Simulation summary

According to DFT (PBEsol), indium-doped wurtzite GaN (33.3% of cation sites) ((0001) film at -2% biaxial strain, one quasi-random Ga32In16N48 cell) (remark: not checked against measurements) has a longitudinal sound speed along c at open circuit of 7.29 km/s.
According to DFT-LDA, wurtzite Al0.75Sc0.25N with B on 4.17% of the cation sites (stress-free, one quasi-random Al34Sc12B2N48 cell) (remark: the same calculation in r2SCAN+rVV10 missed its lab check) has an optical permittivity perpendicular to c of 5.23 and an optical permittivity along c of 5.50.
At the PBE0-D3(BJ) level, gaseous SiMe2(NH2)2 shows a Si-C distance (centre to ligand) of 1.871 Å, a Si-N distance (centre to ligand) of 1.721 Å, an intrinsic atomic orbital charge on the central Si of 1.41 e and a Bader charge on the central Si of 3.02 e.
At the DD-PBE0 level, Cl_i in a-In-Ga-Zn-O (In:Ga:Zn = 2:3:1) (at a site where it rests at charge -1 as a chloride ion, with Cl bonded to Zn at 2.39 Å, In at 2.92 Å, Fermi level at the conduction band minimum, against ½Cl2) (remark: a learned potential made the glass; not checked against measurements; one site in one model) shows a formation energy (charge -1) of -1.69 eV.
According to harmonic transition-state theory on r2SCAN+rVV10//rev-vdW-DF2, the elementary step CF₂* → CF* + F* on C-covered Ru(0001) with 3.9 preadsorbed C atoms per nm² (1.02 nm² cell) (remark: the same calculation in rev-vdW-DF2 missed its lab check on clean surfaces' barriers; the search may have missed a lower arrangement of the layer) has a log10 of the forward rate constant in s⁻¹ (200 °C) of 10.3, a log10 of the forward rate constant in s⁻¹ (300 °C) of 10.7, a log10 of the forward rate constant in s⁻¹ (400 °C) of 11.0 and a log10 of the backward rate constant in s⁻¹ (300 °C, per site at unit coverages) of 4.4.
According to DFT (r2SCAN), a free-standing 1.42 nm thick (111) film of Al3Sc (space group Pm-3m) (6 atomic layers) (remark: this method missed its lab check on elements' work functions) has a work function of 4.38 eV.
According to PBEsol ΔSCF on r2SCAN+rVV10 geometries, a surface Mo atom (bonded to O and 10 Mo, and to 2 O and Ru of the adsorbate; 1.0 Å below the adsorbate-free surface's top heavy atom) beside reacted RuO4 (split into O3Ru (on Mo) and O (on Mo)) on 0.5 ML O(3-fold hollow)/Mo(110)-(2×1) (coverage 0.89 per nm²) (remark: its lab check passed, but had no case like this; other products may be lower) has a core-level Mo 3d5/2 binding energy (from the Fermi level, calibrated to one measured line) of 228.36 eV and a core-level Mo 3d5/2 binding-energy shift (relative to the substrate's own line) of 0.47 eV.
According to r2SCAN on r2SCAN+rVV10 geometries, an M-phase (P21/c) ZrO₂ (111) film with 5 layers of metal ions and vacuum on both sides (with 5 H2O taken up on each face per 49 Å² cell) (remark: not checked against measurements) has an energy relative to the bulk monoclinic (P21/c) phase and free H2O at 0 K of -135.0 meV per cation.
According to rev-vdW-DF2//r2SCAN+rVV10, the reaction GeCl2(g) + Cl* → GeCl3* (insertion in a surface bond) at a surface Ge atom next to Si on Si(001)-(2×1):Cl (2.36 nm² cell) (remark: not checked against measurements) has an adsorption energy before reaction (negative if bound) of -0.36 eV and a reaction energy (from the separated reactants to the product) of -0.47 eV.
According to PBE0-D3(BJ)//ωB97X-D3(BJ), the gas-phase dissociative electron attachment e⁻ + Mo(NtBu)2Br2 → Mo(NtBu)Br2⁻ + NtBu (remark: not checked against measurements; the double hybrid and the other functionals disagree; a ground state's spin is unsure) has a thermochemical threshold energy at 0 K of 2.72 eV.
According to rev-vdW-DF2, pseudomorphic Os on a WS₂ monolayer (remark: the same calculation in r2SCAN+rVV10 missed its lab check on wetting) has an energy per atom to add monolayer 1 from the unstrained bulk metal (negative if it wets) of 3.87 eV, an energy per atom to add monolayer 2 from the unstrained bulk metal of 0.47 eV, an energy per atom to add monolayer 3 from the unstrained bulk metal of 0.81 eV, a change in surface energy from the first monolayer, against the bulk metal of 7.11 J/m² and a binding energy per atom of the first monolayer against free atoms (positive if bound) of 4.84 eV.
At the ωB97X-D3(BJ) level, gaseous GeClBr2⁺ (singlet, cation of: dibromochlorogermyl radical) shows a Hirshfeld charge on the Ge atom of 0.59 e, a Hirshfeld charge on the Cl atom of 0.08 e and a Hirshfeld charge on each Br atom of 0.17 e.
At the DFT (r2SCAN) level, an O atom (bonded to 1 Ga and 3 Zn; 3.68 Å from the defect) at an O vacancy (charge +2; the missing O was bonded to 1 Ga and 3 Zn; nearest metals Ga at 2.1 Å, Zn at 2.2 Å, Zn at 2.2 Å, Zn at 2.2 Å and Ga at 3.0 Å) in a-GaZnO (Ga:Zn = 1:1) (remark: such values missed their lab check; a learned potential made the glass; includes a lasting rearrangement of the glass) shows a quadrupole coupling C_Q of ¹⁷O of 1.72 MHz and a field-gradient asymmetry η of 0.45.
At the r2SCAN-D4//ωB97X-D3(BJ) level, the gas-phase dissociative ionization e⁻ + TaOBr → TaBr + O⁺ + 2 e⁻ (remark: not checked against measurements; a ground state's spin is unsure) shows a thermochemical threshold energy at 0 K of 22.12 eV.
At the hybrid DFT (HSE06) level, a vacancy of Ga in β-Ga2O3 (space group C2/m) (on the Ga site with 4 O neighbours at a mean 1.84 Å, net spin 3 μB at charge +2 and 2 μB at charge +1) (remark: the same atoms are lower as another defect; the spin is unsure; the host also self-traps holes; such barriers missed their lab check, and real ones can be far lower) shows a classical capture barrier from the configuration-coordinate curves (hole capture at charge +1) of 0.14 eV.
At the ωB97M-V//PBE0-D3(BJ) level, the gas-phase reaction ZnCl(NMe2) → Zn(NMe2) + Cl shows a bond dissociation enthalpy at 298 K of 449.3 kJ/mol, a Gibbs energy of reaction at 298 K and 1 bar of 410 kJ/mol, a Gibbs energy of reaction at 500 K and 1 bar of 381 kJ/mol and a Gibbs energy of reaction at 700 K and 1 bar of 351 kJ/mol.